{"formula": "tetragonal Ga2SnTe", "sg": "I-42d, no. 122", "xc": "Boltzmann equation in r2SCAN+rVV10", "proportion of κ_L due to wave-like phonon tunnelling at 300 K (Boltzmann equation, r2SCAN) [%]": 2.00, "max-to-min anisotropy ratio of the phonon thermal conductivity at 300 K from r²SCAN BTE calculations": 1.15, "lattice thermal conductivity along the least conductive direction at 300 K (BTE, r2SCAN) [W m⁻¹ K⁻¹]": 8.45, "mean relative phonon linewidth at 300 K (BTE, r2SCAN) [%]": 1.20, "average lattice thermal conductivity at 300 K (r2SCAN+rVV10) [W m⁻¹ K⁻¹]": 9.3}